Computed values

We ran r²SCAN+rVV10 on a shorted capacitor of polar (Pca21) HfO2 (001) between Ti-ended TiN(111) electrodes (8 cation planes thick, rock-salt TiN strained to fit the film, abrupt single-domain model, polarization counted from cubic fluorite, with 1/2 O added and 1/2 H added for each outermost cation at its top interface, polarized away from the top interface, planes counted from the interface that the polarization points away from) (remark: not checked against measurements) and found that its layer-resolved out-of-plane cation–anion polar shift (cation layer 1) is 0.28 angstrom, its layer-resolved out-of-plane cation–anion polar shift (cation layer 2) is 0.28 angstrom, its layer-resolved out-of-plane cation–anion polar shift (cation layer 3) is 0.29 angstrom, its layer-resolved out-of-plane cation–anion polar shift (cation layer 4) is 0.29 angstrom, its layer-resolved out-of-plane cation–anion polar shift (cation layer 5) is 0.29 angstrom and its layer-resolved out-of-plane cation–anion polar shift (cation layer 6) is 0.29 angstrom.
When the complex of V(N(CH3)2)3(CH3O) with HN(CH3)2 formed in the gas-phase protolysis of V(N(CH3)2)4 by CH3OH (2S+1 = 2) is calculated with ωB97X-D3(BJ), the entropy change from the isolated reactants at 298 K and 1 bar is -158.9 J/(mol K), the sum of Hirshfeld charges on the atoms of the first reactant is 0.09 e and the excess of spin-up over spin-down electrons on the first reactant's atoms is 0.98.
When titanium-doped 2H-MoSe2 (P63/mmc) at a doping level of 6.7×10²⁰ atoms/cm³ (4.17% Mo-site substitution) (layered crystal in bulk form, neutral dopant superlattice, r2SCAN+rVV10 cell parameters of the undoped host, SOC excluded) is calculated with TASK on r²SCAN+rVV10 geometries (remark: not checked against measurements; its carriers are neither clearly free nor bound), the energy of the conduction-band valley on the K→H line at 0.25 of its length relative to the CB minimum, undoped host is 0.032 eV, the change in the conduction valley energy at 0.25 of the K→H path relative to the band edge due to doping is 0.007 eV and the depth of the K valence valley below the VBM, undoped host is 0.330 eV.
When an O atom (bonded to 1 Ga and 2 Zn at 1.83 to 1.97 Å) in amorphous gallium-zinc oxide (1:2 Ga:Zn) (defect-free, melt-quenched sample 5) is calculated with r²SCAN with semicore states (remark: such values missed their lab check; a learned potential made the glass; the sign means little, as η is near 1), the C_Q(¹⁷O) is 4.19 MHz.
When perovskite BaZrO3 with 1 Nb for Zr and 1 N for O in 8 formula units (lowest arrangement found, stress-free, space group P4, pseudocubic axes a ≤ b ≤ c) is calculated with r²SCAN+rVV10 (remark: not checked against measurements; includes local shifts around the defects), the mean Zr polar displacement along the a axis is 0.000 angstrom, the mean polar displacement Δ_Zr along b is 0.000 angstrom, the average Zr polar off-centering along c is 0.027 angstrom and the formal-charge ionic polarization is 6.2 μC/cm².
We ran PBE0-D3(BJ) on the gas-phase reaction AlH2(iPr-amd) → AlH2(CH3) + CH3CH(CH3)NC(CH3)NCHCH3 (iPr-amd: N,N'-diisopropylacetamidinate) (remark: the same calculation in ωB97M-V missed its lab check on main-group barriers; the saddle lies below the separated products; a bond opens before this saddle, over an unknown barrier) and found that its entropy of activation at 298 K and 1 bar for a single step is -15 J/(mol K).
We ran r²SCAN+rVV10 on one Ar atom on suspended single-layer 1H-MoSe2 with one upper-face Se replaced by O (at its physisorption minimum on the upper side) and found that its vertical height above the monolayer's mid-plane is 4.25 angstrom, its lateral distance from the defect center is 0.02 angstrom, its Bader effective charge of Ar is -0.01 e, its minimum guest-to-sheet argon–oxygen distance r_min is 3.16 angstrom, its minimum guest-to-sheet argon–selenium distance r_min is 4.03 angstrom and its maximum displacement magnitude u_max among sheet atoms is 0.01 angstrom.
When gaseous GaCl(OH) (name: chloro(hydroxo)gallium) is calculated with binary-encounter-Bethe (BEB) theory on G0W0 levels//ωB97X-D3(BJ) (remark: not checked against measurements), the σ_ion (total, electron impact, 70 eV) is 8.40 Å², the σ_ion (total, electron impact, 100 eV) is 8.29 Å², the σ_ion (total, electron impact, 200 eV) is 6.88 Å², the σ_ion (total, electron impact, 500 eV) is 4.33 Å² and the σ_ion (total, electron impact, 1000 eV) is 2.74 Å².
When an O atom (bonded to 2 Ga and 1 Zn; 2.68 Å from the defect) at an O vacancy (charge 0; the missing O was bonded to 2 In and 1 Zn; nearest metals In at 1.7 Å, In at 1.9 Å, Zn at 2.0 Å, Zn at 2.9 Å and Ga at 3.6 Å) in amorphous In-Ga-Zn-O (In:Ga:Zn = 2:1:2) is calculated with r2SCAN (remark: not checked against measurements; a learned potential made the glass; with the core hole its sign may differ), the O 1s binding energy shift in the initial-state approximation, relative to the O mean in the pristine film is 0.52 eV and the initial-state O 1s core-level shift (CLS) from the same atom's binding energy in the pristine structure is 0.22 eV.
When an O atom (bonded to 2 In and 2 Zn; 3.48 Å from the defect) at an O vacancy (charge 0; the missing O was bonded to 1 In, 1 Ga and 2 Zn; nearest metals Ga at 1.6 Å, In at 1.6 Å, Zn at 2.7 Å, Zn at 2.9 Å and Ga at 3.1 Å) in amorphous In-Ga-Zn-O (In:Ga:Zn = 1:1:2) is calculated with HSE06 on r²SCAN geometries (remark: such values missed their lab check; a learned potential made the glass; the sign means little, as η is near 1), the C_Q(¹⁷O) is 4.17 MHz.
We ran r2SCAN on W_i in amorphous SiO2 (total charge 0, sample mean over the set of cells) (remark: not checked against measurements; a learned potential made the glass; an electronic state is unsure; a lower path may be missing) and found that its E_m for migration 10 Å away from the lowest-energy site is 2.99 eV.
When the decomposition of surface-bound SiBr2CH3 to surface-bound SiBrCH3 and bromine adatom on Mo(110) is calculated with harmonic transition-state theory on rev-vdW-DF2 (remark: this method missed its lab check on barriers; further bonds break past the saddle), the lg(k_rev/s⁻¹) at 300 °C, site-normalised, unit coverages is -5.2.
When the H interstitial near the SiO2/4H-SiC(11-20) interface (on the a-SiO2 side, 2.2 Å from interface 1, bonds to O: 1 at charge +1, 1 at charge -1) is calculated with r2SCAN (remark: one site in one model; shallow levels aren't counted; includes a wider rearrangement of the stack; the defect moves or rebonds away from this site; the H stays a proton, with its electrons on the stack's own atoms; its depth differs with its charge), the thermodynamically stable charge state with E_F at the 4H-SiC valence band maximum is 1 e and the q(E_F = E_C), 4H-SiC is -1 e.
When interstitial N in the Cu(100) subsurface (weakest-bound N at 5.1 atoms/nm² (3/cell), most stable site at 2.15–4.3 Å depth, others still adsorbed) is calculated with rev-vdW-DF2, the largest atomic displacement in the host lattice caused by all the cell's nitrogen atoms together is 0.46 angstrom and the lattice distortion energy of the host per cell, induced by all N atoms together is 0.82 eV.
When intact adsorbed acetone on clean monoclinic HfO2(-111) surface (adsorbed at a surface density of 0.76 × 10¹⁴ per cm²) is calculated with r²SCAN on r²SCAN+rVV10 geometries (remark: a bond of the surface opens), the ΔVL on adsorption with respect to the adsorbate-free substrate is -0.21 eV.
When a threefold-coordinated N with a dangling bond (bonded to three Ga) near SiO2/Al0.25Ga0.75N interfaces on polar Al0.25Ga0.75N faces (1.0 Å into the Al0.25Ga0.75N from interface 2, the N face, (000-1), of Al0.25Ga0.75N against SiO2, total charge 0, reaction: N-H + H′2 → N-H′ + HH′) is calculated with r²SCAN + transition-state theory with a kT/h prefactor (remark: one path at one site in one model; not checked against measurements), the log10 of the ZPE-corrected forward rate constant in s⁻¹ at 125 °C is -30.9, the log10 of the ZPE-corrected forward rate constant in s⁻¹ at 400 °C is -12.8, the log10 of the backward rate constant in s⁻¹, including ZPE correction, at 125 °C is -30.9 and the log10 of the backward rate constant in s⁻¹, including ZPE correction, at 400 °C is -12.8.
We ran PBEsol on the band of the Si-O stretch of OH bonded to Hf and Si (2 modes per cell) at the reacting site after the step O-H* + HfCl4 → O-HfCl3* + HCl on α-quartz SiO2(10-10) with 7.6 vicinal silanols per nm² (1.3 nm² cell) (remark: such values missed their lab check in r2SCAN+rVV10; the product may have lower forms) and found that its intensity-weighted band center in the harmonic approximation is 874 cm⁻¹.
When the band of the Ge-H stretch of GeH bonded to Ge and two Si (one mode per cell) at the reacting site before the step O-H* + SiMe3(NMe2) → O-SiMe3* + HNMe2 on Si0.5Ge0.5(100), dimers OH-terminated on Si and H-terminated on Ge, alternating sides along the row (computational cell 1.2 nm² in area) is calculated with r²SCAN+rVV10 (remark: not checked against measurements; one random arrangement of the alloy), the I_IR per cell (E ⊥ surface) is 26 km/mol.
We ran harmonic transition-state theory on optB88-vdW//rev-vdW-DF2 on the decomposition of SiBr2N(CH3)2* into SiBrN(CH3)2* and Br* over Si/Ti-terminated TiSi2(131) in the C54 phase (lattice constants ordered a < b < c) (remark: the same calculation in rev-vdW-DF2 missed its lab check on barriers; a bond is so stretched that an adsorbate may be little more than its pieces; the path may not begin at the reactant's pose) and found that its log10 k_f(200 °C) in s⁻¹ is 10.9, its log10 k_f(300 °C) in s⁻¹ is 10.9 and its log10 k_f(400 °C) in s⁻¹ is 10.9.
When a Ca–N defect pair (Ca(Ga)–N(O)) in β-gallium(III) oxide (charge +3, spin 1/2, on the O site with 3 Ga at a mean 1.91 Å and the Ga site with 6 O at a mean 2.00 Å, about C1 symmetry, nucleus: Ga with 4 O at 1.78 to 2.02 Å, 2.76 Å from the atom with the most spin) is calculated with r²SCAN on HSE06 geometries, the e²qQ/h for ⁶⁹Ga is 58.1 MHz and the local spin population from Voronoi analysis is 0.010 electrons.
When Ca/Sn co-doped rocksalt AlN with 25% Ca and 25% Sn on the cation sites (0 GPa, Al24Ca12Sn12N48 quasirandom supercell, single configuration) is calculated with r²SCAN+rVV10 (remark: not checked against measurements), the unit-cell edge length a is 4.442 angstrom.
When an O atom (neighbours Ga at 1.82 Å (which has 4 O), Ga at 1.93 Å (5 O), Ga at 2.01 Å (5 O)) in amorphous indium-gallium oxide (1:2 In:Ga) (pristine, quenched model 5, 1 eV broadening, energies calibrated against the measured ZnO peak) is calculated with LAK with a full core hole on r²SCAN geometries (remark: such values missed their lab check; a learned potential made the glass), the O K-edge absorption onset at a cross section of 0.25 Mb is 532.45 eV, the centre of gravity of the oxygen K-edge X-ray absorption spectrum over 528–548 eV is 538.85 eV, the photon energy of the 1st of 2 absorption maxima at the oxygen K edge is 534.3 eV and the energy of the 2nd of 2 maxima in the oxygen K-edge X-ray absorption spectrum is 539.4 eV.
When the reaction C-C + HBr → C-Br + H-C of one molecule with one C-C bond in amorphous hydrogenated carbon (a-C:H) containing 36 at.% hydrogen (C96H54 model) (at one 1.58 Å bond picked for a low transition state, with the attacked C bonded to 4 C, and the leaving C to 1 H and 2 C at angles of 110° and 125° to the bond) is calculated with transition-state theory on r²SCAN+rVV10 (remark: not checked against measurements; the glass is a bond-switching model; the molecule is no longer intact at the start; a higher saddle may lie on the way; no tunnelling or back reaction), the common logarithm of the preexponential factor A in s⁻¹ (T = 25 °C, zero-point contribution included) is 11.5, the log10 of the rate constant in s⁻¹ from the pre-reaction complex at 400 °C is -2.0, the common logarithm of the preexponential factor A in s⁻¹ (T = 400 °C, zero-point contribution included) is 11.7, the log10 of the rate constant in s⁻¹ from the pre-reaction complex at 900 °C is 3.9 and the common logarithm of the preexponential factor A in s⁻¹ (T = 900 °C, zero-point contribution included) is 11.8.
We ran rev-vdW-DF2 on the reaction Ni(CH2CHCH2)(Cp)* → Ni(CH2CHCH)(Cp)* + H* on Ni-terminated δ-Ni2Si(100) (axes b < a < c) precovered with 1.9 CH2CHCH2 per nm² (slab area 1.05 × 10⁻¹⁴ cm² per cell) (remark: this method missed its lab check on clean surfaces' barriers; the layer rearranges into a higher form than its reference, and a lower one may exist) and found that its transition-state level on the energy profile, with the gas-phase reactant as zero is -1.29 eV.